Simulation summary

Formula; Symmetry; System; Theory; Remark; Result
lone Ag adatom on stepped Zn(0001) at the B step (triangular microfacet); -; -; transition-state theory on PBEsol with r2SCAN+rVV10's prefactor; "the same calculation in r2SCAN+rVV10 missed its lab check on barriers; the prefactor is assumed, and may be tenfold off; only a scale, as the barrier is under 3 kT"; "single-path rate of adatom descent at the step via atomic exchange at 25 °C 1.1e+12 s⁻¹; single-path rate of adatom descent at the step via atomic exchange at 100 °C 1.1e+12 s⁻¹; single-path rate of adatom descent at the step via atomic exchange at 250 °C 1.1e+12 s⁻¹; single-path rate of adatom descent at the step via atomic exchange at 400 °C 1.2e+12 s⁻¹"
monoclinic HfO2(001) hydroxylated to 7.6 bridging OH/nm²; -; "reaction O-H* + O-SiH(NMe2)2* → (O)2SiH(NMe2)* + HNMe2 (later ligand exchange; following O-H* + SiH(NMe2)3 → O-SiH(NMe2)2* + HNMe2; the grafted Si is bonded to one O of the surface), 1.06 nm² surface cell"; r2SCAN+rVV10; -; length of the new silicon–oxygen bond in the reaction product 1.64 Å
a-GaZnO (Ga:Zn = 5:1); -; "O atom (bonded to 3 Ga; 3.82 Å from the defect) at an O vacancy holding one H (charge +1; as H on metal; the missing O was bonded to 2 Ga and 1 Zn; nearest metals Ga at 1.8 Å, Ga at 2.2 Å, Zn at 2.4 Å, Ga at 2.9 Å and Ga at 3.1 Å)"; DFT (r2SCAN); "such values missed their lab check; a learned potential made the glass"; "electric quadrupole coupling constant C_Q of the O-17 nucleus 4.42 MHz; η (EFG) 0.41"
MoO2I2* dissociation to MoO2I* + I* on Al/Mo(110) with 14.3 Al atoms/nm²; -; 1.12 nm² surface supercell; harmonic transition-state theory on rev-vdW-DF2; "this method missed its lab check on clean surfaces' barriers; it may split as it lands; may be too fast, as any rise to the separated fragments isn't counted"; "200 °C forward rate constant, log10(k/s⁻¹) 7.8; 300 °C forward rate constant, log10(k/s⁻¹) 8.5; 400 °C forward rate constant, log10(k/s⁻¹) 9.0"
a-InGaO (In:Ga = 3:1); -; O atom (bonded to 3 In and 1 Ga at 1.98 to 2.37 Å), pristine structure from quench run 6; LAK on r2SCAN geometries; "such values missed their lab check; a learned potential made the glass; the sign means little, as η is near 1"; electric quadrupole coupling constant C_Q of the O-17 nucleus 2.18 MHz
a-InZnO (In:Zn = 1:2); -; "In atom (with a share of the trapped electrons; neighbours O at 2.11, 2.21, 2.29 and 2.35 Å; nearest metal Zn at 2.64 Å; 1.54 Å from the defect) at an O vacancy (charge 0; the missing O was bonded to 2 In and 2 Zn; nearest metals In at 1.5 Å, Zn at 1.9 Å, Zn at 2.4 Å, In at 2.5 Å and Zn at 2.9 Å)"; LAK on r2SCAN geometries; "such values missed their lab check, which had only other elements; a learned potential made the glass; includes a lasting rearrangement of the glass"; "¹¹⁵In quadrupolar coupling constant C_Q -270 MHz; η (EFG) 0.32"
cleavage of the Hf–O bond by aqueous HF2⁻ in the Hf(OH)3-OHf(OH)3 cluster model of HfO2; -; 6 extra explicit H2O, [etchant] = 1 M, incoming ligand coordinates to the metal first; ωB97M-V/C-PCM//B3LYP-D4; "this method missed its lab check; includes the metal's uptake of water; the metal may hold too few waters; forms with a further bridge, which can be much lower, were left out"; "Gibbs free energy of the reactant complex relative to the separated reactants at 25 °C -177.3 kJ/mol; Gibbs free energy change at 25 °C from the separated reactants to transition state 1 (Hf-F bond-forming step) -145.7 kJ/mol; Gibbs energy change at 25 °C from the separated reactants to the first intermediate (bond uncleaved, metal bearing a new group other than water) -208.7 kJ/mol; ΔG‡(TS2) with respect to the separated reactants for Hf–F bond formation at 25 °C -181.2 kJ/mol; G(INT2) − G(separated reactants) at 25 °C (bond intact, new non-aqua ligand on the metal) -249.8 kJ/mol; ΔG‡ for Hf-O bond cleavage via TS3 measured from the separated reactants at 25 °C -191.0 kJ/mol"
4H-SiC; -; Au_Si defect, 4H polytype, charge -2, spin 1/2, on the hexagonal site of Si, about Cs symmetry, nucleus: Si with 4 C at 1.84 to 1.90 Å, 3.07 Å from the atom with the most spin, mean of 2 alike; DD-PBE0 on HSE06 geometries; -; net unpaired spin inside the atomic Voronoi polyhedron 0.021 electrons
interstitial hydrogen in amorphous indium titanium oxide (In:Ti = 5:1); -; 155-atom model no. 3, EF = E_CBM, chemical potential from ½H2; DD-PBE0; "a learned potential made the glass; the activation energy is too high, to judge by measurements on In-Ga-Zn oxides"; E_form,min + E_mig (long-range), charge +1 0.59 eV
the reaction Ru(C6H6)* → Ru* + C6H6* on Al-terminated RuAl(100) precovered with 9.3 Al per nm²; -; 1.07 nm² cell; harmonic transition-state theory on rev-vdW-DF2; "this method missed its lab check on clean surfaces' barriers; only an estimate, as no saddle converged"; "200 °C forward rate constant, log10(k/s⁻¹) 1.0; 300 °C forward rate constant, log10(k/s⁻¹) 3.2; 400 °C forward rate constant, log10(k/s⁻¹) 4.8; log10 of the reverse rate coefficient in s⁻¹ per surface site at 300 °C, for unit coverages of the reacting species 8.9"
clean (100) surface of TiN; -; C atom (bonded to 3 H and F) of intact adsorbed CH3F, 0.86 nm⁻² coverage; RPBE ΔSCF on r2SCAN+rVV10 geometries; "its lab check passed, but had no case like this; the hole is probably overscreened in this small cell"; binding energy of the C 1s photoemission line (zero at the Fermi level, calibrated using one measured line) 287.95 eV
bare Ir(111); -; "band of the rock of CH3 bonded to C (mixed with the twist of CH2 bonded to C and Ir; twist of CH2 bonded to C and Zn; the highest in wavenumber of 3 such; 2 modes per cell) at the reacting site before the step ZnEt* → Zn* + Et* (earlier: ZnEt2 dissociates at its bond to Et), 1.0 nm² cell"; r2SCAN+rVV10; noisy force constants; participation of the named motion in the band 45 %
gaseous SnCl2(NH2)2; -; name: diamidodichlorotin; G0W0@ωB97X-D3(BJ)//ωB97X-D3(BJ); -; ionization energy of occupied level 1, counted from the highest, degenerate levels grouped 10.6 eV
gaseous BiI; -; name: bismuth monoiodide; binary-encounter-Bethe (BEB) theory on G0W0 levels//ωB97X-D3(BJ); not checked against measurements; "total ionisation cross section σ_ion for 70 eV electrons 10.9 Å²; total ionisation cross section σ_ion for 100 eV electrons 9.69 Å²; total ionisation cross section σ_ion for 200 eV electrons 6.78 Å²; total ionisation cross section σ_ion for 500 eV electrons 3.62 Å²; total ionisation cross section σ_ion for 1000 eV electrons 2.11 Å²"
amorphous In-Zn oxide (In:Zn = 5:1); -; "O atom (bonded to 3 In and 1 Zn; 3.51 Å from the defect) at an O vacancy holding one H (charge -1; as H on metal; the missing O was bonded to 4 In; nearest metals In at 1.7 Å, In at 2.4 Å, In at 2.4 Å, In at 2.8 Å and Zn at 3.4 Å)"; DFT (r2SCAN); "such values missed their lab check; a learned potential made the glass; metals trap two of the electrons, and in HSE06 such forms are almost never as stable as charge +1"; "electric quadrupole coupling constant C_Q of the O-17 nucleus -1.32 MHz; η (EFG) 0.33"
Si adatom on Al(110); -; -; r2SCAN+rVV10; this method missed its lab check on barriers; "hopping barrier along the easiest diffusion direction 0.814 eV; hopping barrier in the direction with the second-lowest diffusion barrier 1.009 eV; Ea for exchange with a surface atom 0.953 eV"
α-quartz SiO2; -; S_O–C_Si, charge +1, spin 1/2, about C1 symmetry, nucleus: Si with 3 O at 1.61 Å and 1 S at 2.09 Å, 2.09 Å from the atom with the most spin; PBEsol on HSE06 geometries; -; net unpaired spin inside the atomic Voronoi polyhedron 0.006 electrons
dissociation of adsorbed SiH2N(CH3)2 into adsorbed SiHN(CH3)2 and H on Mo/Si-terminated tetragonal MoSi2(110); -; -; r2SCAN+rVV10//rev-vdW-DF2; not checked against measurements; ΔE of reaction with adsorbates at infinite separation -0.08 eV
theta-Al2O3; C2/m; Mg_Al defect, charge +1, spin 1, on the Al site with 6 O at a mean 1.93 Å, about Cs symmetry, nucleus: O with 3 Al at 1.77 to 1.90 Å, 3.06 Å from the atom with the most spin; DD-PBE0 on HSE06 geometries; -; "¹⁷O isotropic hyperfine coupling constant -2.35 MHz; axial component of the ¹⁷O hyperfine tensor, (A∥ − A_iso)/2 -2.01 MHz; ¹⁷O nuclear quadrupole coupling e²Qq/h 2.45 MHz; net unpaired spin inside the atomic Voronoi polyhedron 0.025 electrons"
Langmuir–Hinshelwood step Ni(tmeda)Cl2* + Al(CH3)2* → Ni(tmeda)Cl* + Al(CH3)2Cl* on Al-terminated Ni2Al3(10-11); -; tmeda: tetramethylethylenediamine; RPBE//rev-vdW-DF2; this method puts whole depositions too far uphill; ΔE of reaction with adsorbates at infinite separation -0.69 eV
beta-Ga2O3; -; O_i defect, overall spin moment 0 μB when the defect charge is 0, 1 μB when it is -1, metastable arrangement when it is 0; DD-r2SCAN; "a lower electronic state was found; one charge is never the lowest (negative U); one vibration describes it poorly; such values missed their lab check"; "Huang-Rhys parameter for charge state 0, from the relaxed geometry of charge state -1 84; effective phonon energy ħΩ in charge state 0, along the 0/-1 configuration coordinate 34 meV; effective phonon energy ħΩ in charge state -1, along the 0/-1 configuration coordinate 36 meV"
one cadmium atom on an unsupported 1T-PtS2 monolayer with two sulfur vacancies, one on each side, at the closest possible distance; -; in its adsorbed configuration; r2SCAN+rVV10; -; "QB(Cd) 0.67 e; Hirshfeld spin population of Cd, N↑ − N↓ 0.08 μ_B; total magnetic moment 2 μ_B; d_min(Cd–Pt) 2.66 Å"
zinc-blende ZnSe; F-43m; vacancy of Se next to interstitial H, charge +1; DFT (r2SCAN); -; q_Bader(Zn) averaged over 2 atoms 4.4 Å from the defect center 0.80 e
β-Si3N4(0001) facet functionalized with F at 6.0/nm² and NH at 6.0/nm²; -; ligand transfer F* + SOCl2 → Cl* + SOFCl, which hands Cl to a top Si atom (originally bonded to 3 N and 1 F), surface unit cell of 1.50 nm²; r2SCAN+rVV10; -; r(Cl–Si) for the newly formed bond, product 2.07 Å